DFT results

β-Si3N4(10-10) with 4.5 NH2 and 4.5 NH per nm², surface N atom (bonded to 2 H and Si, and to Si of the adsorbate; donating an H bond to N; level with the adsorbate-free surface's top heavy atom; one of 2 alike) beside intact adsorbed SiH2Cl2, coverage 0.76 per nm² / PBEsol ΔSCF on r2SCAN+rVV10 geometries (remark: its lab check passed, but had no case like this) / N 1s binding energy (referenced to the vacuum level of the adsorbate-free surface, calibrated to one measured line) 403.38 eV / ΔE_B(N 1s) relative to the substrate line 1.91 eV